First-principles data

According to LDA, La3Fe6Si2Ge (C2/m, #12) (remark: doubtful: it includes the strain energy of another functional's geometry) has a formation energy from the elements of -0.24 eV per atom.
According to PBEsol, Au2Ga2Se3Te (C2) (remark: without LO-TO splitting) has an ω_max(Γ) of 232 cm^-1.
At the PBEsol level, MgGeP2O8 (C2/m, #12) (+2% axial strain in the [001] direction) shows a lowest optical phonon frequency at Γ (imaginary shown as negative) of 126.5 cm^-1, an average high-frequency dielectric constant of 3.094 and a mean long-wavelength refractive index of 1.759.
According to LDA, ZrMoSi6 (P4/mmm, #123) has a total magnetic moment per atom of 0.00 μ_B/atom.
According to PBEsol+DMFT, ScRuGe (P-62m, #189) has a highest long-lived on-site d-electron moment in the paramagnetic (PM) phase of 0.090 Bohr magnetons, a max. instantaneous d moment of 1.464 Bohr magnetons and a quasiparticle mass enhancement of 1.107.
At the PET-OMat-S (machine-learned potential) level, TaAl2 (P4/mmm) shows an atomic volume of 21.6 Å³/atom.
According to r2SCAN, LaC (I-43m, #217) has a D_calc of 4.251 g/cm³, an average distance from each atom to its closest neighbor of 2.351 Å, a lattice parameter along the a axis of 7.784 Å and an average nearest-neighbor distance at the 4-coordinate C site of 2.492 Å.
According to r2SCAN, ZrV3C4 (Pmm2) (on the lattice of TiV3C4) (remark: without LO-TO splitting) has an ω_max(Γ) of 766 cm^-1.